Task: estimate the RPBE result for LaScTaNbO8 (Cm, monoclinic) (remark: doubtful: it includes the strain energy of another functional's geometry).
Answer: excess enthalpy over a mechanical mixture of Cm LaScTa2O8 and Cm LaScNb2O8 1.469 meV atom⁻¹